## HgK2GeSe4 [I-42m, tetragonal]
r2SCAN+SOC results
hole mass (harmonic mean over directions): 0.804 m_e

## InAl3Cu2Au2Te8 [C2, monoclinic]
PBEsol results
hole mass (harmonic mean over directions): 0.134 m_e
energy of mixing from AuCuIn2Te4 and AuCuAl2Te4 in the I-4 structure: 5.402 meV/atom

## ordered Mg0.5Cd0.5Se [P-4m2, tetragonal]
HSE06 results
hole mass (harmonic mean over directions): 0.418 m_e
energy of mixing from CdSe and MgSe in the F-43m structure: 1.478 meV/atom

## Zn3Be2SSe4 [I-4m2, tetragonal]
r2SCAN results
hole mass (harmonic mean over directions): 0.391 m_e

## CsPbCl2Br [P4/mbm]
PBEsol results
hole mass (harmonic mean over directions): 0.235 m_e
shear modulus (Hill average): 9.17 GPa
Young's modulus (Hill average): 24.16 GPa
elastic constant C11: 29.82 GPa
elastic constant C12: 17.87 GPa

## Al2Se2S [P1, triclinic]
HSE06 results
hole mass (harmonic mean over directions): 0.972 m_e
energy of mixing from Al2S3 and Al2Se3 in the Imm2 structure: 4.805 meV/atom

## ScYLa2O6 [R3, rhombohedral]
LAK results
hole mass (harmonic mean over directions): 1.632 m_e
energy of mixing from LaYO3 and LaScO3 in the R-3 structure: 6.362 meV/atom

## Cs2O8IBr [I-4m2, tetragonal]
HSE06 results
remark: doubtful: two programs disagree under PBEsol
hole mass (harmonic mean over directions): 5.928 m_e

## ZnCu2Br4 [P-42m, tetragonal]
BLYP+U results
hole mass (harmonic mean over directions): 1.084 m_e

## Sn2CaK2S4 [C2/m, monoclinic]
r2SCAN results
hole mass (harmonic mean over directions): 0.817 m_e

## H2AlCl5 [P1, triclinic]
r2SCAN+D3(BJ) results
remark: doubtful
hole mass (harmonic mean over directions): 4.513 m_e

## HgSbTeI [Cm, monoclinic]
revTPSS results
hole mass (harmonic mean over directions): 0.392 m_e

## TiZrLu2O7 [Imma, orthorhombic]
optB88-vdW results
hole mass (harmonic mean over directions): 1.148 m_e

## GaB4As4Sb [I-4]
PBEsol results
hole mass (harmonic mean over directions): 0.266 m_e

## RbKCs2Te6 [Cm, monoclinic]
r2SCAN results
remark: doubtful
hole mass (harmonic mean over directions): 1.235 m_e

## PtHf3S8 [P2/m, monoclinic]
r2SCAN results
hole mass (harmonic mean over directions): 0.686 m_e

## WMo2Se4Te2 [Cm], sheet, 1 layer
r2SCAN+D3(BJ) results
hole mass (harmonic mean over directions): 0.599 m_e

## Cd3Pb4Te2SSe4 [Cm, monoclinic]
r2SCAN results
hole mass (harmonic mean over directions): 0.438 m_e

## CsICl6 [R-3m, rhombohedral]
LDA results
hole mass (harmonic mean over directions): 0.587 m_e

## ordered In0.2Al0.8Sb [I-4m2, tetragonal]
WC results
hole mass (harmonic mean over directions): 0.151 m_e

## ordered Mg0.2Zn0.8Se [I-4, tetragonal]
PBEsol results
hole mass (harmonic mean over directions): 0.268 m_e
shear modulus (Hill average): 24.77 GPa
Young's modulus (Hill average): 65.46 GPa
elastic constant C11: 87.98 GPa
elastic constant C12: 43.97 GPa

## AlGaIn2S6 [C2/c, monoclinic]
PBEsol results
hole mass (harmonic mean over directions): 1.917 m_e
shear modulus (Hill average): 17.02 GPa
Young's modulus (Hill average): 43.41 GPa
Poisson's ratio (Hill average): 0.276
longitudinal speed of sound in a polycrystal: 3.787 km/s

## MnCa2Br6 [C2/m, monoclinic]
HSE12s results
remark: doubtful
hole mass (harmonic mean over directions): 1.456 m_e

## SnLiCsCl6 [P312, trigonal]
PBEsol results
remark: doubtful
hole mass (harmonic mean over directions): 4.873 m_e